2H-AlN, Ta substituting for Al (TaAl), charge -1, spin 3/2, about Cs symmetry, nucleus: Al with 4 N at 1.86 to 1.95 Å, 2.93 Å from the atom with the most spin, mean of 2 alike by hybrid DFT (HSE06) (remark: sensitive to the k-mesh; the isotropic part lacks core polarization) → principal ²⁷Al hyperfine coupling of smallest magnitude -0.24 MHz, intermediate-magnitude principal component of A(²⁷Al) -1.59 MHz, largest-magnitude principal component of A(²⁷Al) 6.92 MHz